We ran DFT-HSE06 on CdCrF6 (space group #148) and found that its sizes of the largest moments within atomic spheres (Cr) is 1.64 μB. We ran DFT-HSE06 on Ac2MgTiS6 (space group C2/m) and found that its calculated band gap is 1.81 eV. When LiAlSi4O10 petalite is calculated with r2SCAN shifted to the HSE06 gap, the refractive index at long wavelengths is 1.49, the electronic permittivity is 2.21, the refractive index at 589 nm is 1.49, the birefringence at long wavelengths is 0.008, the birefringence at 589 nm is 0.008 and the Abbe number is 87. As measured, it has a refractive index of 1.51 (petalite, at 589 nm, birefringent). As measured, LiAlSi4O10 (petalite) has a size of the birefringence of 0.014 (at 589 nm). When InAlRuO6 (space group #163) is calculated with DFT-r2SCAN, the magnetic moment is 0.22 μB per atom.